We ran DD-RSH-CAM on a Pd atom occupying a Ta lattice site in ferroelectric lithium tantalate (R3c) (remark: a charge may not be stable) and found that its zero-phonon transition energy for hole capture by the q = -2 defect is 3.51 eV, its reorganization energy for hole capture by the q = -2 defect is 1.28 eV, its avg. phonon energy (h⁺ capture at q = -2) is 81 meV, its Huang–Rhys factor (lower bound) for hole capture in the -2 charge state is 15.7, its classical hole capture barrier (q = -2) is 0.97 eV and its PL peak position for radiative hole capture by the -2 charge state is 2.23 eV.
When disilicon dinitride oxide (Si$_{2}$N$_{2}$O) (Cmc2$_{1}$) (sinoite-type structure with c < b < a, uniaxial tensile loading along [100], all other stress components relaxed to zero) is calculated with r2SCAN, the bond distance r_Si–O (bond with the largest elongation, ε$_{tensile}$ = 27.5%) is 1.853 Å.
When gaseous GeMe3(NSi2H6) (name: (disilylamino)trimethylgermane) is calculated with binary-encounter-Bethe (BEB) theory on Hartree-Fock orbitals with an ωB97M-V threshold (remark: this method missed its lab check), the peak electron-impact TICS is 21.7 Å².
When the recoil ejection of MoCl3 from the surface of monolayer MoS$_{2}$ decorated with Cl at 2.9 per nm² (COM kick to MoCl$_{3}$ along the outward normal, E$_{recoil}$ = 1.534 eV, 2 Mo-S bonds to slab, group's Mo at depth 2.06 Å from topmost atom, A$_{cell}$ = 1.40 nm², T = 0 K, one run) is calculated with r2SCAN molecular dynamics, the emission angle θ with respect to the surface normal as the MoCl$_{3}$S comes clear is 48 deg, the lateral KE of the ejected MoCl$_{3}$S as it comes clear is 0.19 eV, the rotation-vibration kinetic energy of the MoCl$_{3}$S fragment as it breaks free of the surface is 0.16 eV, the slab kinetic energy as MoCl$_{3}$S clears the surface is 0.23 eV and the max atomic displacement (slab atoms, at the time of MoCl$_{3}$S escape) is 0.59 Å.
We ran rev-vdW-DF2 on adsorbed CH$_{3}$ on Ir(111) with preadsorbed CO at 7.8 per nm² (1.03 nm² surface supercell) (remark: the layer rearranges into a higher form than its reference, and a lower one may exist) and found that its shortest C–Ir bond length between adsorbate and surface is 2.14 Å and its r(C–H) within the adsorbate is 1.10 Å.
We ran r2SCAN on a suspended (11$\bar{2}$0)-oriented film, 0.65 nm in thickness, of molybdenum phosphide (MoP) (P$\bar{6}$m2) (4 atomic layers thick, top surface covered by an ordered hydrogen overlayer at 5.6 atoms nm⁻²) (remark: magnetic here, unlike the bulk, perhaps spuriously; functionals differ widely on its moments) and found that its maximum atomic magnetic moment is 0.43 Bohr magnetons, its lowest signed atom-resolved magnetic moment (positive along the largest moment) is -0.02 Bohr magnetons and its sum of local magnetic moments per 9-atom cell is 0.44 Bohr magnetons.
We ran one-shot HSE06 on r2SCAN+rVV10 orbitals and geometries on a free-standing (101) film of 8 cation layers cut from polar orthorhombic (Pca21) Hf0.5Zr0.5O2 (polar axis c, Hf and Zr in alternate planes, with 2 × (O replaced by 2 F) on each face per 37 Å² cell) (remark: not checked against measurements; it may have no barrier to the lower form; only metastable; the k-mesh can miss a band edge) and found that its EA (bulk band edge, positive polar face) is 3.70 eV.
We ran HSE06 on a Mn atom occupying a Ga lattice site paired with a N monovacancy in gallium nitride (GaN) (charge 0, spin 5/2, about Cs symmetry, nucleus: Ga with 4 N at 1.91 to 1.95 Å, 3.16 Å from the atom with the most spin) (remark: the isotropic part lacks core polarization) and found that its isotropic hf interaction constant a of ⁶⁹Ga is 10.1 MHz and its Ga-69 dipolar hyperfine constant A$_{dip}$ (A∥ = A$_{iso}$ + 2A_dip) is 0.65 MHz.